With r2SCAN, we obtain for La2AgP2O (space group C2/m) a ΔEf of -1.89 eV/atom. Calculations on FeCo2 (space group I4/mmm, tetragonal) with r2SCAN yield a ΔEf of -0.14 eV/atom. Calculations on Cs16Ag7Nd8CuBr48 (space group Fm-3m, cubic) with HSEsol yield a ΔEf of -1.74 eV/atom. With r2SCAN, we obtain for Ag2Ga2TeSe3 (space group C2, monoclinic) a ΔEf of -0.48 eV/atom. Calculations on HfTeO5 (space group C2/c, monoclinic) with r2SCAN yield a ΔEf of -2.19 eV/atom. Calculations on NaY(SO4)2 (sodium yttrium sulfate) (space group I-4, tetragonal) with r2SCAN yield a ΔEf of -2.19 eV/atom. Calculations on TiMoN2 (space group P63/mmc) (no spin) with r2SCAN yield a ΔEf of -1.05 eV/atom. With r²SCAN+rVV10, we obtain for CuInSnS4 (space group P4322, tetragonal) a ΔEf of -0.62 eV/atom. Calculations on Mg3WN4 (space group Pmn21, orthorhombic) with r²SCANh yield a ΔEf of -1.06 eV/atom. Calculations on TaMoN2 (space group Pmmn, orthorhombic) with r2SCAN yield a ΔEf of -0.74 eV/atom. With HSE06, we obtain for Bi6MoO12 (space group P1, triclinic) a ΔEf of -1.28 eV/atom. With r2SCAN, we obtain for Ta4MoC4 (space group I4/m, tetragonal) a ΔEf of -0.62 eV/atom. With r2SCAN, we obtain for ordered HgTe0.2Se0.8 (space group I-4m2, tetragonal) a ΔEf of -0.24 eV/atom. Calculations on CuHg2GaTe4 (space group Pmn21, orthorhombic) with HSE06+D3 yield a ΔEf of -0.25 eV/atom. Calculations on TlAg7Au8F32 (space group I422, tetragonal) with PBE0 yield a ΔEf of -1.22 eV/atom. With r2SCAN, we obtain for Zr2Ni3Si4 (space group Cmce, orthorhombic) a ΔEf of -0.81 eV/atom.